With r2SCAN, we obtain for the (100) facet of MgY4In3 [#139] (film 7.9 angstroms in thickness) a mean nearest-neighbor separation of 3.209 Å, a height difference between the highest and lowest nuclei in the film of 5.626 Å and a shortest nearest-neighbor distance of 3.131 Å.

With r²SCAN+SOC, we obtain for the (010) facet of Hf2Mo3Si4 [#14] (film 6.7 angstroms in thickness) an electronic DOS in a window of about ±0.2 eV centered on the Fermi energy of 0.472 states/eV per atom.

Calculations on Mg3Ag4Al [#166] with HISS yield an electronic DOS in a window of about ±0.4 eV centered on the Fermi energy of 0.222 states/eV per atom.

Calculations on LaNiO6At [P312] with LC-ωPBE (remark: doubtful) yield a calculated maximum gap around the Fermi energy of 6.051 eV.

Calculations on a neutral molybdenum-site vacancy (V_Mo) (next to 3 Mo, 3 Ta and 2 Ti) in Ti2TaMo3 [#156] (vs. pure elements, 36 atoms/cell) with r2SCAN yield an E_form of 3.2 eV.

Calculations on the (001) facet of PdNi4Cu4 [#139] (film 3.5 angstroms in thickness) with r²SCAN+rVV10 yield a calculated electronic band gap of 0.0 eV.

Calculations on germanium incorporated on the silicon sublattice (Ge_Si) (site 1 of 6) in PtSi3As2 [#1] (1/18 substitution) with LDA (remark: doubtful: it includes the strain energy of another functional's geometry) yield a substitution energy of 0.3 eV.

Calculations on a neutral tellurium-site vacancy (V_Te) in a sheet of HfZrS2Te2 (vs. pure elements, 36 atoms/cell) with r2SCAN yield an E_form of 2.3 eV.

With HSE06, we obtain for MgCdHg2S4 [#115] (remark: doubtful: two programs disagree under PBEsol) a lattice parameter c of 11.61 Å.

With r2SCAN, we obtain for a sheet of Ga2TeS an electron band mass of 0.23 mₑ.

Calculations on CsKNa2Mg4Bi4 [#107] with r2SCAN yield a reciprocal of the direction-averaged inverse hole effective mass of 0.451 mₑ and a formation energy referenced to the P4mm phases of KNaMg2Bi2 and CsNaMg2Bi2 of 10.63 meV atom⁻¹.

Calculations on LaFeSi3 [#107] with PBEsol yield a volume of 17 Å³/atom.